Computed values

ZrMoO5 [P-1] by r2SCAN+rVV10 => formation energy -2.8 eV/atom
Gd2RuO5 [C2/c] by r2SCAN => density 7.81 g/cm³, energy above competing phases 98 meV/atom, cohesive energy 6.30 eV/atom
Ba2HfNbTe6 [P4/mmm] by r2SCAN => largest atomic moment 0.68 μB, magnetisation 0.00 T, size of the spin polarisation at Fermi level 0.00 %, lead of parallel spins over the best other order -25 meV per magnetic atom
Ba2MnO3 [C2/c] by r2SCAN+U => largest atomic moment 3.85 μB, magnetisation 0.00 T, lead of parallel spins over the best other order -91 meV per magnetic atom
Sc2W3N6 [Cm] by r2SCAN => formation energy -1.1 eV/atom
Mg2In2Te5 [P63/mmc], no spin by r2SCAN+rVV10 => formation energy -0.7 eV/atom
Sr4SnO5 [P-1] by r2SCAN => net magnetic moment 0.0 μB/atom
MnCu4C2S2 [P1] by r2SCAN+rVV10 => formation energy -0.2 eV/atom
VMn3Al2 [P-3m1] by r2SCAN => density 5.30 g/cm³, energy above competing phases -3 meV/atom, cohesive energy 3.94 eV/atom, states at Fermi level 0.19 per eV per atom
Ba2CuSb [Fm-3m] by r2SCAN+rVV10 => density 5.59 g/cm³, energy above competing phases 173 meV/atom, cohesive energy 3.52 eV/atom
HfNi3 [Pm-3m], no spin by r2SCAN => density 11.67 g/cm³, cohesive energy 5.55 eV/atom, states at Fermi level 0.147 per eV per atom
LaAu2InO4 [P-1] by r2SCAN => density 9.13 g/cm³, energy above competing phases 95 meV/atom, cohesive energy 4.81 eV/atom
VFeRuGe [F-43m] by r2SCAN => density 9.06 g/cm³, energy above competing phases 70 meV/atom, cohesive energy 5.13 eV/atom, states at Fermi level 0.37 per eV per atom
Cu2Ge2Te3 [P31] by r2SCAN+rVV10 => density 6.01 g/cm³, energy above competing phases 23 meV/atom, cohesive energy 3.49 eV/atom, states at Fermi level 0.06 per eV per atom
NiCr2ZrO6 [P2/c] by r2SCAN+U => formation energy -2.5 eV/atom
FeInIrS5 [C2/m] by HSE06+D3 => formation energy -0.6 eV/atom
B14Se5 [Cmcm] by r2SCAN+rVV10 => shear modulus 52 GPa, Young's modulus 131 GPa
NdZn11 [I41/amd] by r2SCAN => formation energy -0.3 eV/atom
antifluorite Na2Se [Fm-3m] by SCAN => formation energy -1.3 eV/atom; vs lab value: formation enthalpy -343 kJ/mol (cubic, 298 K)
Sc3BSe6 [P-6m2] by r2SCAN+rVV10 => volume 25 Å³/atom
WTeSe [Cm] by r2SCAN+rVV10 => formation energy -0.3 eV/atom
ScRu3Au [Pmma] by r2SCAN => volume 16 Å³/atom
La2SbO5 [P21] by r2SCAN+rVV10 => theoretical band gap 2.6 eV
MnFeF5 [C2/c], element: Mn by r2SCAN+U+V => mean U by linear response in r2SCAN 5.95 eV, mean V to the ligands by linear response in r2SCAN 1.11 eV
MnAlO2(BO3) [P-1] by r2SCAN+U => formation energy -2.6 eV/atom
MgIn2Sn2Sb2 [R-3m] by r2SCAN => volume 32 Å³/atom
InCr2BS6 [P21/m] by r2SCAN+rVV10 => density 3.71 g/cm³, energy above competing phases 108 meV/atom, cohesive energy 4.22 eV/atom
V3Mn3C [Fd-3m] by r2SCAN => net magnetic moment 0.1 μB/atom
Mg2O [Fm-3m] by r2SCAN => net magnetic moment 0.0 μB/atom
SrMgGe [Pnma] by r2SCAN => formation energy -0.6 eV/atom
InRuO4 [P21/c] by r2SCAN => net moment per magnetic atom with spins free to turn 0.00 μB
MgPd5P4 [I4/mcm] by r2SCAN+rVV10 => volume 15 Å³/atom